Calculated properties

transition-state theory on HSE06-D3(BJ)//r²SCAN+rVV10 (no better than guessing on published processes) run on amorphous MoO3 surface (4.1 OH nm⁻²) representing the native oxide on Mo relative to the amorphous SiO2 surface (4.1 OH nm⁻²), initial uptake of tricarbonyl(trimethylenemethane)ruthenium after the inhibitor 3-hexyne (100 Pa; a full layer wherever it stays), precursor at 10 Pa (remark: r2SCAN+rVV10 missed its lab check on sticking probabilities; first steps on ideal surfaces, not a film's selectivity; one patch of a glass that a learned potential made; the reference surface relaxed to a lower form; the slab has a lower form; this approach missed its lab check on selectivity; uptake on oxidised Mo is rough) finished: orders of magnitude in uptake-rate ratio, oxidized Mo over SiO2, at 150 °C = 2.9